| Crystal | System | Theory | Remark | Result |
|---|---|---|---|---|
| BH3* + Cl* → BH2* + HCl* on Ir(111) predosed to 7.8 Cl per nm² | surface cell area 1.03 nm² | rev-vdW-DF2 | the layer rearranges into a higher form than its reference, and a lower one may exist; the search may have missed a lower arrangement of the layer; further bonds break past the saddle | length of the breaking B-H bond in the transition state 1.95 Å; d(H–Cl) at the transition state for the incipient bond 1.44 Å; abs(ν_imag) at the TS, rigid slab 407 1/cm; net QTAIM charge on the adsorbate in the transition state 0.31 e; zero-point energy correction to the forward activation energy -0.08 eV |
| BH3* decomposition to BH2* and H* on the (10-15) face of ruthenium carrying 1.8 acetylacetonate groups per square nanometer | 1.69 nm² cell, acac: acetylacetonate | rev-vdW-DF2 | the barrier may be too high, as the path starts above the reactants' lowest state | length of the breaking B-H bond in the transition state 1.90 Å; abs(ν_imag) at the TS, rigid slab 255 1/cm; net QTAIM charge on the adsorbate in the transition state -0.38 e; zero-point energy correction to the forward activation energy -0.10 eV |